Cd1 Hg5 Te6 (P3m1, trigonal), -1.6% axial strain in the [0001] direction
functional: r2SCAN
remark: without LO-TO splitting
top zone-centre optical mode: 149 1/cm

Ca1 La1 S2 (R-3m, rhombohedral)
functional: r2SCAN
formation energy: -2.4 eV/atom